compound  case  functional  remark  reaction energy for dissociation of the molecule into two hydroxyls [eV]
one added water molecule (whole or as two hydroxyls) in amorphous InGaZnO4 of low density (5.24 g/cm³)  at a site beside a void where it rests at charge 0 as two hydroxyls, with O bonded to Zn at 2.10 Å, Zn at 2.25 Å, In at 2.26 Å, and O bonded to Ga at 1.93 Å, Zn at 1.95 Å  HSE06  a learned potential made the glass; not checked against measurements, and a related check on crystals missed; one site in one model  -0.03